{"formula": "tetragonal K2CdH4", "sg": "I4/mmm", "xc": "DFT (LDA)", "heat of formation [eV per atom]": -0.24}